wurtzite AlN, In substituting for Al, charge state 0, orientational average by HSE06 (partly with r2SCAN force constants) + T-matrix and Boltzmann transport (remark: the same calculation in r2SCAN missed its lab check) -> concentration of defects at which the phonon thermal conductivity at room temperature falls by 10% 2.6e+18 cm^-3, concentration of defects at which the phonon thermal conductivity at room temperature falls by 50% 5.8e+19 cm^-3
alpha-Al<sub>2</sub>O<sub>3</sub>, Pb substituting for Al, +1 charge state, excluding phonon scattering by free carriers, isotropic average by HSE06 (partly with r2SCAN force constants) + T-matrix and Boltzmann transport (remark: the same calculation in r2SCAN missed its lab check on dopants that give free carriers; the defect's scattering is probably a little low; may not be converged in the phonon mesh) -> concentration of defects at which the phonon thermal conductivity at room temperature falls by 10% 1.3e+19 cm^-3, concentration of defects at which the phonon thermal conductivity at room temperature falls by 50% 2.5e+20 cm^-3
4H-SiC, Ga substituting for C, 4H structure, h site of the C sublattice, defect charge -1, scattering by free carriers omitted, mean over directions by PBEsol (partly with r2SCAN force constants) + T-matrix and Boltzmann transport (remark: the same calculation in r2SCAN missed its lab check on dopants that give free carriers; the defect's scattering is probably a little low) -> concentration of defects at which the phonon thermal conductivity at room temperature falls by 10% 1.5e+18 cm^-3, concentration of defects at which the phonon thermal conductivity at room temperature falls by 50% 4.3e+19 cm^-3
C [Fd-3m], Al on C's site, charge +1, 2 unpaired electrons, no free-carrier scattering by HSE06 (partly with r2SCAN force constants) + T-matrix and Boltzmann transport (remark: the same calculation in r2SCAN missed its lab check on dopants that give free carriers; leaves out scattering by the defect's spin or reorientation; rough, as its spin state depends on the k-points) -> concentration of defects at which the phonon thermal conductivity at room temperature falls by 10% 1.3e+18 cm^-3, concentration of defects at which the phonon thermal conductivity at room temperature falls by 50% 2.1e+19 cm^-3
zinc-blende GeSi [F-43m], P on Ge's site, ordered model, charge +1, no free-carrier scattering by PBEsol (partly with r2SCAN force constants) + T-matrix and Boltzmann transport (remark: the same calculation in r2SCAN missed its lab check on dopants that give free carriers; the real, disordered material conducts heat much less well) -> concentration of defects at which the phonon thermal conductivity at room temperature falls by 10% 2.4e+19 cm^-3, concentration of defects at which the phonon thermal conductivity at room temperature falls by 50% 3.8e+20 cm^-3
beta-Si<sub>3</sub>N<sub>4</sub>, Nb substituting for Si, +1 charge state, excluding phonon scattering by free carriers, isotropic average by HSE06 (partly with r2SCAN force constants) + T-matrix and Boltzmann transport (remark: the same calculation in r2SCAN missed its lab check on dopants that give free carriers; the defect's scattering is probably a little low; may not be converged in the phonon mesh; this method makes the pure crystal's conductivity far too high; a defect's relative effect may be much too large) -> concentration of defects at which the phonon thermal conductivity at room temperature falls by 10% 3e+18 cm^-3, concentration of defects at which the phonon thermal conductivity at room temperature falls by 50% 4.7e+19 cm^-3
diamond-cubic Ge [Fd-3m], In on Ge's site, charge -1, no free-carrier scattering by HSE06 (partly with r2SCAN force constants) + T-matrix and Boltzmann transport (remark: the same calculation in r2SCAN missed its lab check on dopants that give free carriers) -> concentration of defects at which the phonon thermal conductivity at room temperature falls by 10% 1.7e+19 cm^-3, concentration of defects at which the phonon thermal conductivity at room temperature falls by 50% 4.7e+20 cm^-3
ZnInGaO4 [R3m], Y on Ga's site, ordered model, neutral, averaged over directions by PBEsol (partly with r2SCAN force constants) + T-matrix and Boltzmann transport (remark: the same calculation in r2SCAN missed its lab check; the real, disordered material conducts heat much less well) -> concentration of defects at which the phonon thermal conductivity at room temperature falls by 10% 1.1e+20 cm^-3
zinc blende AlSb, O interstitial, defects of charge -2, ignoring scattering from mobile carriers by HSE06 (partly with r2SCAN force constants) + T-matrix and Boltzmann transport (remark: the same calculation in r2SCAN missed its lab check on dopants that give free carriers; the defect's scattering is probably a little low) -> concentration of defects at which the phonon thermal conductivity at room temperature falls by 10% 1.8e+18 cm^-3, concentration of defects at which the phonon thermal conductivity at room temperature falls by 50% 2.6e+19 cm^-3
zincite (ZnO), vanadium substituting for Zn, +3 charge state, excluding phonon scattering by free carriers, isotropic average by HSE06 (partly with r2SCAN force constants) + T-matrix and Boltzmann transport (remark: the same calculation in r2SCAN missed its lab check on dopants that give free carriers; the defect's scattering is probably a little low) -> concentration of defects at which the phonon thermal conductivity at room temperature falls by 10% 6.4e+18 cm^-3, concentration of defects at which the phonon thermal conductivity at room temperature falls by 50% 1.1e+20 cm^-3
c-Si, N at a substitutional site, defects of charge +1, ignoring scattering from mobile carriers by HSE06 (partly with r2SCAN force constants) + T-matrix and Boltzmann transport (remark: the same calculation in r2SCAN missed its lab check on dopants that give free carriers) -> concentration of defects at which the phonon thermal conductivity at room temperature falls by 10% 2.3e+19 cm^-3, concentration of defects at which the phonon thermal conductivity at room temperature falls by 50% 5.8e+20 cm^-3
zinc blende GaP, Si substituting for Ga, defects of charge +1, ignoring scattering from mobile carriers by r2SCAN + T-matrix and Boltzmann transport (remark: this method missed its lab check on dopants that give free carriers; the defect's scattering is probably a little low) -> concentration of defects at which the phonon thermal conductivity at room temperature falls by 10% 2.2e+19 cm^-3, concentration of defects at which the phonon thermal conductivity at room temperature falls by 50% 2.9e+20 cm^-3
β-Ga2O3 [C2/m], Au on Ga's site, octahedral Ga site, charge +2, no free-carrier scattering, averaged over directions by r2SCAN + T-matrix and Boltzmann transport (remark: this method missed its lab check on dopants that give free carriers; the defect's scattering is probably a little low) -> concentration of defects at which the phonon thermal conductivity at room temperature falls by 10% 5.3e+19 cm^-3, concentration of defects at which the phonon thermal conductivity at room temperature falls by 50% 7.7e+20 cm^-3
bixbyite In<sub>2</sub>O<sub>3</sub> [Ia-3], Ni substituting for In, S<sub>6</sub> site of the In sublattice, net charge +1, ignoring scattering by free electrons and holes by HSE06 (partly with r2SCAN force constants) + T-matrix and Boltzmann transport (remark: the same calculation in r2SCAN missed its lab check on dopants that give free carriers; the defect's scattering is probably a little low; the change in the bonds probably reaches beyond the atoms calculated) -> concentration of defects at which the phonon thermal conductivity at room temperature falls by 10% 1.7e+20 cm^-3
MgO [Fm-3m], Pt on Mg's site, charge +2, no free-carrier scattering by HSE06 (partly with r2SCAN force constants) + T-matrix and Boltzmann transport (remark: the same calculation in r2SCAN missed its lab check on dopants that give free carriers; the defect's scattering is probably a little low) -> concentration of defects at which the phonon thermal conductivity at room temperature falls by 10% 1.6e+19 cm^-3, concentration of defects at which the phonon thermal conductivity at room temperature falls by 50% 2.2e+20 cm^-3
wurtzite GaN [P6<sub>3</sub>mc], Zn interstitial, +2 charge state, excluding phonon scattering by free carriers, isotropic average by HSE06 (partly with r2SCAN force constants) + T-matrix and Boltzmann transport (remark: the same calculation in r2SCAN missed its lab check on dopants that give free carriers; the defect's scattering is probably a little low) -> concentration of defects at which the phonon thermal conductivity at room temperature falls by 10% 4.2e+18 cm^-3, concentration of defects at which the phonon thermal conductivity at room temperature falls by 50% 6.3e+19 cm^-3
wurtzite BeO [P6<sub>3</sub>mc], F substituting for O, +1 charge state, excluding phonon scattering by free carriers, isotropic average by r2SCAN + T-matrix and Boltzmann transport (remark: this method missed its lab check on dopants that give free carriers; the defect's scattering is probably a little low) -> concentration of defects at which the phonon thermal conductivity at room temperature falls by 10% 1.9e+19 cm^-3, concentration of defects at which the phonon thermal conductivity at room temperature falls by 50% 2.5e+20 cm^-3
BN [F-43m], P on B's site, charge +1, 1 unpaired electron, no free-carrier scattering by PBEsol (partly with r2SCAN force constants) + T-matrix and Boltzmann transport (remark: the same calculation in r2SCAN missed its lab check on dopants that give free carriers; the defect's scattering is probably a little low; leaves out scattering by the defect's spin or reorientation) -> concentration of defects at which the phonon thermal conductivity at room temperature falls by 10% 6.9e+18 cm^-3, concentration of defects at which the phonon thermal conductivity at room temperature falls by 50% 1.2e+20 cm^-3
GaSb-I, Mg substituting for Ga, defects of charge -1, ignoring scattering from mobile carriers by PBEsol (partly with r2SCAN force constants) + T-matrix and Boltzmann transport (remark: the same calculation in r2SCAN missed its lab check on dopants that give free carriers; the defect's scattering is probably a little low; the host's gap nearly or wholly closes in this functional) -> concentration of defects at which the phonon thermal conductivity at room temperature falls by 10% 8.5e+18 cm^-3, concentration of defects at which the phonon thermal conductivity at room temperature falls by 50% 1.6e+20 cm^-3
zinc blende AlP, Si substituting for P, defects of charge -1, ignoring scattering from mobile carriers by HSE06 (partly with r2SCAN force constants) + T-matrix and Boltzmann transport (remark: the same calculation in r2SCAN missed its lab check on dopants that give free carriers; the defect's scattering is probably a little low; the change in the bonds probably reaches beyond the atoms calculated) -> concentration of defects at which the phonon thermal conductivity at room temperature falls by 10% 6.3e+19 cm^-3
zinc-blende BP [F-43m], interstitial N, charge +1, no free-carrier scattering by HSE06 (partly with r2SCAN force constants) + T-matrix and Boltzmann transport (remark: the same calculation in r2SCAN missed its lab check on dopants that give free carriers; from a small supercell, whose images affect the defect strongly) -> concentration of defects at which the phonon thermal conductivity at room temperature falls by 10% 2.5e+18 cm^-3, concentration of defects at which the phonon thermal conductivity at room temperature falls by 50% 4.4e+19 cm^-3
B3 AlAs, C substituting for As, defects of charge -1, ignoring scattering from mobile carriers by HSE06 (partly with r2SCAN force constants) + T-matrix and Boltzmann transport (remark: the same calculation in r2SCAN missed its lab check on dopants that give free carriers; the defect's scattering is probably a little low) -> concentration of defects at which the phonon thermal conductivity at room temperature falls by 10% 5.6e+18 cm^-3, concentration of defects at which the phonon thermal conductivity at room temperature falls by 50% 8.6e+19 cm^-3
ZB GaAs, W interstitial, uncharged by HSE06 (partly with r2SCAN force constants) + T-matrix and Boltzmann transport (remark: the same calculation in r2SCAN missed its lab check; from a small supercell, whose images affect the defect strongly) -> concentration of defects at which the phonon thermal conductivity at room temperature falls by 10% 3.9e+18 cm^-3, concentration of defects at which the phonon thermal conductivity at room temperature falls by 50% 5.9e+19 cm^-3
monoclinic HfO2 [P21/c], In on Hf's site, charge -1, no free-carrier scattering, averaged over directions by r2SCAN + T-matrix and Boltzmann transport (remark: this method missed its lab check on dopants that give free carriers; the defect's scattering is probably a little low; the host's anharmonic force constants fit less well than usual) -> concentration of defects at which the phonon thermal conductivity at room temperature falls by 10% 2.3e+20 cm^-3